Calculated properties

Compound	Space group	System	Method	Result
orthorhombic CuMn2Si4	Cmcm	-	PBE	lattice constant a 3.233 angstrom; lattice parameter b 27.55 angstrom; length of lattice vector c 3.763 angstrom
monoclinic ordered Mg0.125Zn0.875O	Pm	+0.8% strain applied along the [010] axis	PBE	lattice constant a 5.658 angstrom; lattice parameter b 3.312 angstrom; length of lattice vector c 10.53 angstrom; mass per unit volume 5.131 g/cc; average distance from each atom to its closest neighbor 1.997 angstrom; min. Mg–1NN distance 1.983 angstrom